formula, theory, result
Ca electrode on GaP(110) with a spacer of BeTe 3 planes thick, LDA, Schottky barrier height for electrons 1.03 eV; log10 DOS at mid-gap 13.19 per eV and cm²; work of separation per unit area 1.57 J/m^2; Schottky barrier pinning factor (S) 0.32
Ag on 3-plane ZnSe on Ge(110), LDA, Schottky barrier height for electrons 0.831 eV; work of separation per unit area 1.22 J/m^2; Schottky barrier pinning factor (S) 0.19
La electrode on GaAs(110) with a spacer of MgS 3 planes thick, LDA, Schottky barrier height for electrons 0.625 eV; work of separation per unit area 1.44 J/m^2
Ti electrode on InP(110) with a spacer of MgS 1 planes thick, r2SCAN, Schottky barrier height for electrons 0.285 eV
Ca electrode on GaP(110) with a spacer of MgS 3 planes thick, r2SCAN, Schottky barrier height for electrons 1.17 eV
"Zr₃Si₅/Si (Sc first, Ga fraction 1/3 in plane 2, doping 3 × 10²⁰ cm⁻³)", r2SCAN, "Schottky barrier height for electrons 0.457 eV; Fermi-level depth (in the slab's own bands) 0.00 eV; log₁₀ ρc,p -8.83 Ω cm²"
(110)-oriented GaP with an overlayer of platinum and interfacial hydrogen, LDA, Schottky barrier height for electrons 1.45 eV; log10 DOS at mid-gap 14.51 per eV and cm²; work of separation per unit area 2.93 J/m^2; Schottky barrier pinning factor (S) 0.22
"Y3Si5 on Si, Sc first, 1/3 In in plane 1, doped to 2.5 × 10²⁰ cm⁻³", r2SCAN, "Schottky barrier height for electrons 0.339 eV; Fermi-level depth (in the slab's own bands) 0.00 eV; log₁₀ ρc,p -8.53 Ω cm²"
"B-type NiSi₂/Si (1/3 Sn in plane 1, doping 2.5 × 10²⁰ cm⁻³)", PBE, "Schottky barrier height for electrons 0.388 eV; work of separation per unit area 2.22 J/m^2; Fermi-level depth (in the slab's own bands) 0.00 eV; log₁₀ ρc,p -8.90 Ω cm²"
Ca contact to GaP(110) via H-capped 2-atomic-layer ZnS, r2SCAN, Schottky barrier height for electrons 0.291 eV
type-A PtSi₂/Si interface with a doping concentration of 2.5 × 10²⁰ cm⁻³, LDA, "Schottky barrier height for electrons 0.385 eV; work of separation per unit area 2.45 J/m^2; Fermi-level depth (in the slab's own bands) 0.00 eV; log10 specific contact resistivity, n-type -8.90 Ω cm²; log₁₀ ρc,p -9.01 Ω cm²"
Pt electrode on GaP(110) with a spacer of ZnS 2 planes thick, r2SCAN, Schottky barrier height for electrons 1.63 eV
Ca overlayer separated from the (110) face of GaP by 1 silicon planes, r2SCAN, Schottky barrier height for electrons 1.20 eV
Ca electrode on GaAs(110) with a spacer of MgS 3 planes thick, LDA, Schottky barrier height for electrons 0.638 eV; work of separation per unit area 1.44 J/m^2
Rh electrode on GaP(110) with a spacer of AlP 2 planes thick, r2SCAN, Schottky barrier height for electrons 1.61 eV
Ti electrode separated from the Si(110) substrate by 3 MgS planes, PBE, Schottky barrier height for electrons 1.01 eV; work of separation per unit area 1.31 J/m^2; Schottky barrier pinning factor (S) 0.16
Ca on 2-plane BeTe on GaAs(110), LDA, Schottky barrier height for electrons 0.518 eV; log10 DOS at mid-gap 14.01 per eV and cm²; work of separation per unit area 1.44 J/m^2
Ca on H on 3-plane MgS on Si(110), LDA, Schottky barrier height for electrons 0.612 eV; log10 DOS at mid-gap 12.86 per eV and cm²; work of separation per unit area 1.51 J/m^2
A-type CoSi₂/Si with B on 2/3 of the sites in plane 2 at a doping level of 3 × 10²⁰/cm³, PBEsol interface lineup with HSE06 bulk band edges including spin-orbit coupling, Schottky barrier height for electrons 0.792 eV
Ca electrode separated from the Ge(110) substrate by 3 ZnS planes, r2SCAN, Schottky barrier height for electrons 0.0509 eV
La electrode on GaP(110) with a spacer of MgS 2 planes thick, LDA, Schottky barrier height for electrons 1.43 eV; log10 DOS at mid-gap 13.27 per eV and cm²; work of separation per unit area 1.44 J/m^2; Schottky barrier pinning factor (S) 0.26
Ti electrode on GaAs(110) with a spacer of BeTe 2 planes thick, PBE, Schottky barrier height for electrons 1.07 eV; log10 DOS at mid-gap 13.50 per eV and cm²; work of separation per unit area 0.641 J/m^2; Schottky barrier pinning factor (S) 0.33
Al electrode on GaP(110) with a spacer of AlP 1 planes thick, PBE, Schottky barrier height for electrons 1.77 eV; work of separation per unit area 1.81 J/m^2; Schottky barrier pinning factor (S) 0.11